Computed values

Formula; Case; Method; Remark; Result
layered hexagonal (held flat) GaN with Mg on 12.5% of the cation sites and compensating vacancies on 4.17% of the N sites; stress-free, one quasi-random Ga42Mg6N46 cell; r2SCAN+rVV10; -; "cell volume normalised by the number of cation sites 22.33 Å3; unit-cell c/a ratio 1.367"
polar orthorhombic (Pca21) Hf₀.₅Zr₀.₅O₂ with La on 12.5% of the cation sites and F on 6.25% of the anion sites; stress-free, one quasi-random Hf14Zr14La4O60F4 cell, lowest unconstrained path found for polarization reversal in 32 formula units; r2SCAN+rVV10; -; "volume per cation site at the transition state 35.40 Å3; computed energy gap (at the transition state) 4.51 eV"
polar orthorhombic (Pca21) Hf₀.₅Zr₀.₅O₂ with Eu on 18.8% of the cation sites and compensating vacancies on 4.69% of the O sites; stress-free, one quasi-random Hf13Zr13Eu6O61 cell; r2SCAN+rVV10; "the polar phase is strongly distorted; a more distorted form of the stress-free polar phase is lower"; "cell volume normalised by the number of cation sites 34.90 Å3; mean polar displacement of the anions from their fluorite sites 0.187 Å"
tetragonal P42/nmc HfO₂ with Lu and Ta substituting 3.12% and 3.12% of the cations, respectively; stress-free, one quasi-random Hf30LuTaO64 cell; r2SCAN+rVV10; -; cell volume normalised by the number of cation sites 33.06 Å3
ZnO, layered hexagonal, buckling suppressed by constraint, Cd dopant on 25% of cation sites; stress-free, one quasi-random Zn36Cd12O48 cell; r2SCAN+rVV10; -; "cell volume normalised by the number of cation sites 24.29 Å3; unit-cell c/a ratio 1.297"
polar orthorhombic (Pca21) HfO2 with Gd on 6.25% of the cation sites, Ce on 3.12% of the cation sites and compensating vacancies on 1.56% of the O sites; stress-free, one quasi-random Hf29Gd2CeO63 cell; r2SCAN+rVV10; -; "cell volume normalised by the number of cation sites 33.79 Å3; mean polar displacement of the anions from their fluorite sites 0.264 Å"
arsenic-substituted GaN in the wurtzite structure at an anion-site concentration of 8.33%; stress-free, Ga48N44As4 cell, uniform polarization reversal through the layered hexagonal structure; r2SCAN+rVV10; -; "volume per cation site at the transition state 24.23 Å3; transition-state c/a ratio 1.495; computed energy gap (at the transition state) 1.41 eV"
antipolar orthorhombic (Pbca) Hf0.5Zr0.5O2 with Mg on 3.12% of the cation sites and compensating vacancies on 1.56% of the O sites; clamped to the polar phase's (111) plane at +2% biaxial strain, in its own lowest orientation, one quasi-random Zr16Hf15MgO63 cell; r2SCAN+rVV10; -; "cell volume normalised by the number of cation sites 34.21 Å3; σ∥ (mean in-plane stress, tensile positive) 8.3 GPa"